MoReS4 (space group P-3m1) by r²SCAN => density of states within about 0.4 eV of the Fermi level 0.524 states/eV per atom
Co4MnVS8 (space group R3m) by r²SCAN => density of states within about 0.4 eV of the Fermi level 0.471 states/eV per atom, spin polarisation near the Fermi level -37.99 %, largest spin moment on one atom 2.918 μB
In3Al3N2As4 (space group P3m1) by r2SCAN+D3(BJ) => density of states within about 0.4 eV of the Fermi level 0.077 states/eV per atom
ordered NiAl0.5In0.5 (space group Pmma) by r²SCAN => density of states within about 0.4 eV of the Fermi level 0.436 states/eV per atom
Hf6C2B (space group P-31c) by PBEsol => density of states within about 0.4 eV of the Fermi level 0.735 states/eV per atom, energy relative to the P-31m order with 67% unlike pairs 1.567 meV/atom
Fe2Pt5Zn (space group I4/mmm), spins alternating (100) planes by PBEsol => density of states within about 0.4 eV of the Fermi level 0.873 states/eV per atom, largest spin moment on one atom 2.918 μB, energy relative to the ferromagnetic start 68.47 meV per Fe atom
ordered MoSe1.5Te0.5 (space group Cm) by rVV10 => density of states within about 0.4 eV of the Fermi level 0.333 states/eV per atom, shear modulus (Hill average) 22.03 GPa, Young's modulus (Hill average) 56.14 GPa, highest zone-centre vibration of the computed cell 306.9 cm⁻¹, energy relative to the Pm order 26.92 meV/atom, Poisson's ratio (Hill average) 0.275
Cr4ZrSe8 (space group P-3m1), on the lattice of Cr4TiSe8 by PBEsol => density of states within about 0.4 eV of the Fermi level 0.427 states/eV per atom, spin polarisation near the Fermi level 48.32 %, largest spin moment on one atom 2.552 μB
Ta2MoSi2C5 (space group P3m1), P3m1 order with 21% unlike pairs by HSE06 => density of states within about 0.4 eV of the Fermi level 0.286 states/eV per atom
ordered Hf0.25Zr0.75Se1.5Te0.5 (space group P3m1), at 3 GPa by r2SCAN-L => density of states within about 0.4 eV of the Fermi level 0.208 states/eV per atom
Sr4TiCoO8 (space group Cmmm), at 4 GPa by PBEsol => density of states within about 0.4 eV of the Fermi level 0.320 states/eV per atom, spin polarisation near the Fermi level -70.93 %, largest spin moment on one atom 0.687 μB
TaW3Co8 (space group P-4m2) by optB86b-vdW => density of states within about 0.4 eV of the Fermi level 1.652 states/eV per atom, spin polarisation near the Fermi level -7.17 %, largest spin moment on one atom 0.244 μB
NbW4CrN6 (space group P-6m2), spins ferromagnetic by HSE06 => density of states within about 0.4 eV of the Fermi level 0.336 states/eV per atom, spin polarisation near the Fermi level 20.70 %, largest spin moment on one atom 3.752 μB
CaTi2O4 (space group Cmcm), +4.5% shear strain between [100] and [001] by WC => density of states within about 0.4 eV of the Fermi level 0.438 states/eV per atom
CoPd2 (space group Cmcm), spins up-up-down-down by PBEsol => density of states within about 0.4 eV of the Fermi level 1.600 states/eV per atom, largest spin moment on one atom 1.959 μB, energy relative to the parallel start 192.0 meV per Co atom
TaCo3 (space group R-3m) by LDA => density of states within about 0.4 eV of the Fermi level 1.156 states/eV per atom
Hf3NbS8 (space group R-3m) by rev-vdW-DF2 => density of states within about 0.4 eV of the Fermi level 0.310 states/eV per atom
Al7P2As3Bi2 (space group R3m), +1.6% biaxial strain in the (0001) plane, other dimensions held by SG4 => density of states within about 0.4 eV of the Fermi level 0.095 states/eV per atom, energy relative to the unstrained cell 5.437 meV/atom, mean in-plane stress, positive in tension 2.239 GPa
metallic lithium (Li) (space group I4/mmm) by AM05 => density of states within about 0.4 eV of the Fermi level 0.486 states/eV per atom
ordered PtSe1.8Te0.2 (space group Cm), -2.4% uniaxial strain along [001] by GAM => density of states within about 0.4 eV of the Fermi level 0.293 states/eV per atom
Sc6CrIr5 (space group Immm) by MVS => density of states within about 0.4 eV of the Fermi level 0.217 states/eV per atom, spin polarisation near the Fermi level 23.21 %, largest spin moment on one atom 3.659 μB
LaFe4Al8 (space group I4/mmm) by TM => density of states within about 0.4 eV of the Fermi level 0.564 states/eV per atom, spin polarisation near the Fermi level -36.40 %, largest spin moment on one atom 1.588 μB
HfCo4Ge6 (space group I-42m), +1% uniaxial strain along [110] by r²SCAN => density of states within about 0.4 eV of the Fermi level 0.483 states/eV per atom, energy relative to the unstrained cell 0.370 meV/atom, uniaxial stress, positive in tension 0.926 GPa
Ta2Nb2Ru5Co (space group C2/m) by HSE06 => density of states within about 0.4 eV of the Fermi level 0.311 states/eV per atom
KLa2MnO5 (space group Immm), spins parallel by LDA => density of states within about 0.4 eV of the Fermi level 0.341 states/eV per atom, spin polarisation near the Fermi level -68.55 %, largest spin moment on one atom 2.097 μB
Rh4Pt6NiRu (space group P-1) by PBEsol => density of states within about 0.4 eV of the Fermi level 1.467 states/eV per atom, spin polarisation near the Fermi level -1.28 %, largest spin moment on one atom 0.361 μB
TaWV2GeSi (space group Pm) by v2-sregTM => density of states within about 0.4 eV of the Fermi level 0.568 states/eV per atom
Ta2CoIrGe2 (space group Pmc21), +2.4% biaxial strain in the (100) plane by PBEsol (remark: doubtful: the average over energy may be far from the value at the Fermi level itself, and can even change the other way) => density of states within about 0.4 eV of the Fermi level 0.442 states/eV per atom
W6Si3C2N (space group P2), +1% biaxial strain in the (001) plane by r2SCAN-L => density of states within about 0.4 eV of the Fermi level 0.470 states/eV per atom
hexagonal Laves phase YOs2, +1.2% biaxial strain in the (0001) plane by PBEsol => density of states within about 0.4 eV of the Fermi level 0.971 states/eV per atom, mean in-plane stress, positive in tension 2.941 GPa
Mn3Al2B2 (space group Cmmm), no spin by LDA => density of states within about 0.4 eV of the Fermi level 0.888 states/eV per atom
C6H8Bi8S8 (space group C2/m), at 3 GPa by LDA (remark: doubtful: the cells may differ in a second way, such as a distortion that only some of them made, so their differences needn't come from the stated change) => density of states within about 0.4 eV of the Fermi level 0.253 states/eV per atom